Calculated properties

DFT-r2SCAN gives the recoil ejection of Cl from the surface of H-terminated Si(110) (one H per surface Si) after addition of 1.6 HCl per nm² (Cl knocked outward at 0° to the surface normal, no atom higher, 1 Cl-Si bond to the substrate, 1.25 nm² supercell at 0 K) a length of the Cl-Si bond anchoring it to the surface prior to recoil of 2.06 angstrom and a Bader effective charge of the struck chlorine atom before momentum transfer of -0.75 e.